{"formula": "hexagonal cesium magnesium chloride", "case": "neutral Cs monovacancy (V_{Cs}), pure-element reservoirs, 30-atom supercell", "xc": "SevenNet-l3i5 (machine-learned potential)", "formation energy [eV]": 3.96}
{"formula": "ordered W0.25Mo0.75Te0.25S1.75", "sg": "Pm, monoclinic", "xc": "LDA", "volume [Å³ per atom]": 18.3}